Simulation summary

## bare Cu(111), reaction C5HF6O2* + H2O → Hhfac + OH* at a full inhibitor layer of hexafluoroacetylacetone (enol) (bound by Hhfac → C5HO2F6* + ½ H2; 2.7 per nm²), 1.48 nm² cell
optB88-vdW//r²SCAN+rVV10 results
remark: r2SCAN+rVV10 missed its lab check on layers' densities and losses
apparent barrier (transition state vs. separated reactants): 0.54 eV
reaction energy before product desorption, relative to the separated reactants: 0.50 eV
reaction energy from the separated reactants to the separated products: 0.80 eV
E_des of the gaseous product: 0.30 eV

## SnO2 (P42/mnm) with P on 6.25% of the Sn sites (1.7×10²¹ cm⁻³), periodic array of neutral dopants, at the undoped r2SCAN lattice, no spin-orbit coupling
HSE06 on r²SCAN geometries results
remark: not checked against measurements
electron–dopant coupling strength (RMS matrix element × cell volume, Δk = 0.82 Å⁻¹, 1.90 eV from the CB edge): 3 eV Å³

## a bilayer of MoSSe (S-Mo-Se from the bottom) on MoSSe (Se-Mo-S from the bottom) with its upper layer shifted 7/12 of the cell's long diagonal from AbA AcA stacking, sites lettered from the bottom, anions in capitals, AbA BaB is at 1/3
r²SCAN+rVV10 results
remark: not checked against measurements
ΔE relative to AbA BaB stacking: 15.45 meV per unit cell
interlayer distance between facing atomic planes: 3.158 Å

## CNH2* dissociation into NH2* and C* on the Si-terminated PtSi(011) surface (lattice parameters b < a < c)
r²SCAN+rVV10//rev-vdW-DF2 results
remark: not checked against measurements; the surface itself rearranges
surface reaction energy ΔE, each adsorbate in its own cell: 0.05 eV

## amorphous Ga-Zn oxide (Ga:Zn = 1:2), Zn atom (neighbours O at 1.86, 1.96 and 2.13 Å; nearest metal Zn at 2.51 Å; 2.03 Å from the defect) with the most spin in its sphere at an O vacancy (charge +1; the missing O was bonded to 1 Ga and 3 Zn; nearest metals Zn at 2.0 Å, Zn at 2.1 Å, Zn at 2.3 Å, Zn at 3.0 Å and Ga at 3.0 Å)
LAK on r²SCAN geometries results
remark: not checked against measurements; a learned potential made the glass; the isotropic part lacks core polarization; this form is never the stable one in HSE06
zinc-67 isotropic hyperfine constant: 280 MHz
⁶⁷Zn hyperfine principal value (smallest in magnitude): 267 MHz
intermediate-magnitude principal component of the zinc-67 hyperfine interaction: 270 MHz
largest-magnitude ⁶⁷Zn A-tensor principal component: 303 MHz

## one adsorbed Mo atom on an Ru(10-10) substrate
transition-state theory on PBEsol results
remark: the same calculation in r2SCAN+rVV10 missed its lab check on barriers; the prefactor is assumed, and may be tenfold off
rate constant kex(25 °C) per path for exchange with a surface atom: 7.1e-18 s⁻¹
rate constant kex(100 °C) per path for exchange with a surface atom: 6.6e-12 s⁻¹
rate constant kex(250 °C) per path for exchange with a surface atom: 4.2e-05 s⁻¹
rate constant kex(400 °C) per path for exchange with a surface atom: 0.25 s⁻¹

## the reaction 1/2 [Cu(Me-amd)]2(g) + 8/3 [AlH(CH3)2]2(g) → CuAl(s) + 1/3 Al(Me-amd)(CH3)2(g) + 2/3 AlH2(Me-amd)(g) + 10/3 Al(CH3)3(g) + 2 H2(g), Me-amd: N,N'-dimethylacetamidinate
rev-vdW-DF2 results
remark: this method missed its lab check, putting depositions too far uphill
electronic reaction energy ΔEr: -0.14 eV
reaction free energy ΔG(T = 200 °C, pi = 1 bar for each gas): -2.68 eV
reaction free energy ΔG(T = 300 °C, pi = 1 bar for each gas): -3.16 eV
reaction free energy ΔG(T = 400 °C, pi = 1 bar for each gas): -3.65 eV

## cleavage of the bond to Cl in SiClN(C(CH3)(NCH(CH3)2))(CH(CH3)2)* yielding SiN(C(CH3)(NCH(CH3)2))(CH(CH3)2)* and one Cl adatom on the Ni-terminated δ-Ni2Si(100) slab (bulk axes b < a < c)
rev-vdW-DF2 results
remark: this method missed its lab check
intrinsic activation energy of the surface step, from the adsorbed reactant: 0.27 eV

## In-Ga-Zn oxide (amorphous, 5:1:6 metal atomic ratio), In atom (bonded to 6 O; to 5 O without the defect; 3.56 Å from the defect) at an O vacancy holding one H (charge -1; as H on metal; the missing O was bonded to 3 In; nearest metals In at 1.9 Å, In at 2.2 Å, In at 2.4 Å, In at 2.5 Å and Ga at 3.6 Å)
HSE06 on r²SCAN geometries results
remark: such values missed their lab check, which had only other elements; a learned potential made the glass; it may ionize in a larger cell; metals trap two of the electrons, and in HSE06 such forms are almost never as stable as charge +1; includes a lasting rearrangement of the glass
C_Q(¹¹⁵In): -132 MHz

## mono-F-terminated Si(100)-(2×1) (one F bonded to each dimer atom), etch step (*Ge)2SiF2 → the surface without it + SiF2(g) (SiF2 leaving; once the site has reacted with 1 F2; Ge in place of two of the site's Si neighbours), periodic surface cell, 1.18 nm² in area
r²SCAN+rVV10 results
remark: this method missed its lab check on barriers; a higher saddle may lie on the way; the saddle covers only part of the step
reaction barrier: 2.65 eV
reverse activation barrier relative to the adsorbed products: 0.21 eV
highest overall barrier between any state and a later state, with the desorption step counted: 2.97 eV

## a-SiCN:H (21 at.% H, Si46N32C26H28), one triplet O2 molecule, lowest-energy interstitial site of one cell, centre 2.49 Å from the nearest pristine host atom, shortest contact with the host O···H 2.44 Å
r²SCAN on r²SCAN+rVV10 geometries results
remark: not checked against measurements; the glass is a bond-switching model; the search can miss sites where the gas takes an electron or reacts; for the intact gas, which may also react with the glass
solution energy (relative to the free gas, negative if bound): -0.05 eV

## gas-phase dissociation Mo(EtCp)(CO)(NO) → Mo(EtCp)(NO) + CO
r²SCAN-D4//ωB97X-D3(BJ) results
remark: not checked against measurements; the double hybrid and the other functionals disagree; a ground state's spin is unsure
dissociation energy at 0 K: 2.36 eV

## wz-Ga0.75Sc0.25N with O impurities on 12.5% of anion lattice sites, compensated by vacancies on 4.17% of cation lattice sites, zero pressure, one Ga34Sc12N42O6 SQS
r²SCAN+rVV10 results
average Born effective charge of O perpendicular to the c axis: -2.20 e
mean Z*zz of O (z ∥ c): -2.89 e

## the gas-phase oxidative addition Rh(MeCp) + SiH2Cl2 → Rh(SiH2Cl)(MeCp)Cl
collision theory for hard spheres 5 Å across results
remark: not checked against measurements; no saddle was found, and the real rate may be far lower; needs a change of spin, so may be far slower; may be far slower at low pressure
base-10 logarithm of an upper bound to the triplet-path bimolecular rate constant in cm³ molecule⁻¹ s⁻¹ at 100 °C in the high-pressure limit: -9.6
base-10 logarithm of an upper bound to the triplet-path bimolecular rate constant in cm³ molecule⁻¹ s⁻¹ at 200 °C in the high-pressure limit: -9.5
base-10 logarithm of an upper bound to the triplet-path bimolecular rate constant in cm³ molecule⁻¹ s⁻¹ at 300 °C in the high-pressure limit: -9.5
base-10 logarithm of an upper bound to the triplet-path bimolecular rate constant in cm³ molecule⁻¹ s⁻¹ at 400 °C in the high-pressure limit: -9.4

## single gallium solute atom on a substitutional site 5.2 Å below the (111) surface of molybdenum
rev-vdW-DF2 results
remark: this method missed its lab check on pure metals
substitutional incorporation energy (Ga source: gaseous GaH3 minus 3/2 H2, Mo sink: crystalline Mo): -1.15 eV

## the second transition state in the aqueous cleavage of the Si-N bond of Si(NHSiH3)2F-NHSiH3 (a cluster model of silicon nitride) by HF2⁻ with NH4⁺, 3 further explicit waters, etchant at 1 mol/L, its parts already together, associative path; at this point: 2 H transfers
ωB97M-V/SMD//B3LYP-D4 results
Wiberg bond index (WBI) for the Si-N bond to the departing group: 0.62
IAO net charge q(Si) of the central atom: 1.82 e
leaving-nitrogen IAO charge: -1.11 e

## Al–O bond-breaking reaction between H2PO4⁻ and Al(OH)2(H2O)-OSi(OH)3 (aluminum silicate in the cluster approximation) under aqueous conditions, 3 extra explicit H2O, [etchant] = 1 M, incoming ligand coordinates to the metal first
ωB97M-V/SMD//B3LYP-D4 results
remark: this method missed its lab check; the metal has fewer neighbors than in many solids, so may react far more easily than its film; the metal may hold too few waters; ωB97M-V's barriers on metals are below measured ones; forms with a further bridge, which can be much lower, were left out
ΔG‡(25 °C, largest rise from reactants or any earlier minimum): 43.1 kJ mol⁻¹
common logarithm of the transition-state theory (TST) rate per bond per second in 1 molar etchant at 25 °C: 5.2

## gaseous Ta(NtBu)(NMe2), name: (tert-butylimido)(dimethylamido)tantalum
ωB97M-V//ωB97X-D3(BJ) results
contribution of tantalum 5d atomic orbitals to the molecular orbital holding the excess electron in the relaxed anion: 90 %
contribution of tantalum 6s atomic orbitals to the molecular orbital holding the excess electron in the relaxed anion: 7 %
RMS radius of the excess-electron orbital in the relaxed anion: 1.5 Å

## isolated system of one neutral boron atom and one neutral iridium atom, lowest state found, head-on (180° c.m. scattering), c.m. energies
scalar-relativistic r²SCAN results
remark: not checked against measurements; lacks spin-orbit coupling, which matters here
turning-point distance for a collision energy of 1 eV: 1.318 Å
turning-point distance for a collision energy of 3 eV: 1.276 Å
turning-point distance for a collision energy of 10 eV: 1.176 Å
turning-point distance for a collision energy of 30 eV: 1.027 Å
turning-point distance for a collision energy of 100 eV: 0.821 Å
turning-point distance for a collision energy of 300 eV: 0.619 Å

## In-Ga-Zn oxide (amorphous, 3:2:1 metal atomic ratio), O atom (bonded to 3 Ga; 2.71 Å from the defect) at an O vacancy (charge 0; the missing O was bonded to 2 In and 2 Ga; nearest metals In at 2.1 Å, In at 2.1 Å, Ga at 2.1 Å, Ga at 2.4 Å and In at 3.5 Å)
LAK on r²SCAN geometries results
remark: such values missed their lab check; a learned potential made the glass
electric quadrupole coupling constant C_Q of the O-17 nucleus: 4.81 MHz

## hydroxylated α-cristobalite SiO2(101) (single silanols, 4.9 OH/nm²), band of the scissor of CH2 bonded to two C (mixed with the antisymmetric deformation of CH3 bonded to C; one mode per cell) at the reacting site after the step O-H* + Si(nPr)Cl3 → O-Si(nPr)Cl2* + HCl, computational cell 1.6 nm² in area
rev-vdW-DF2 results
remark: not checked against measurements; the product may have lower forms
per-cell infrared absorption intensity for light polarized normal to the surface: 0.0 km/mol

## asymmetric 51.7° grain boundary (6 -8 5)/(2 0 -1) (Σ25) in fcc Rh
r²SCAN + Landauer transport results
remark: this method missed its lab check
areal resistance: 0.432 fΩ m²
mean electron reflectance with the (6 -8 5) grain as the incident side: 48.7 %
mean electron reflectance with the (2 0 -1) grain as the incident side: 51.0 %
areal Landauer conductance: 1.153 ×10¹⁵ S/m²

## substitutional N on the O site in amorphous In-Zn-O (In:Zn = 1:5), O site, host d(O–Zn) = 1.96, 1.99, 2.01, 2.09 Å, EF = E_CBM, μ = ½E(N2) and ½E(O2)
HISS results
remark: a learned potential made the glass; not checked against measurements, and a related check on crystals missed; one site in one model
formation energy of the defect in the +1 charge state: 5.56 eV
formation energy of the defect in the -1 charge state: 3.76 eV

## gaseous ScCp2Et
PBE0-D3(BJ) results
permanent dipole moment: 0.75 D
energy of the highest-lying occupied molecular orbital: -5.87 eV
calculated HOMO-LUMO energy gap: 4.79 eV
zero-point energy (ZPE): 609.7 kJ mol⁻¹
standard-state entropy at 298 K: 471 J/(mol K)
ω of the strongest IR band (harmonic): 803 cm-1